Simulation summary

m-hafnia, aluminum-lutetium pair (AlHf–LuHf), charge -1, spin 1/2, about C1 symmetry, nucleus: O with 3 Hf at 2.10 to 2.15 Å and 1 O at 2.18 Å, 2.18 Å from the atom with the most spin / r²SCAN on HSE06 geometries (remark: this charge is never the stable one) / ¹⁷O C_Q: -5.55 MHz / net spin within the atom's Voronoi cell: 0.406 electrons
short-circuited Hf(0001)/HfO2(001)/Hf(0001) capacitor with a polar Pca2_1 film, 8-cation-layer monodomain film, sharp interfaces, hcp Hf electrodes strained to the film lattice, P referenced to cubic fluorite / r²SCAN+rVV10 (remark: this method missed its lab check; the electrode is strained by up to 5.6%; includes any change in the interface's bonding) / change in electron Schottky barrier height on polarization reversal (P away from minus toward the electrode): -0.62 eV / effective electrode screening length (λ_eff): -0.045 Å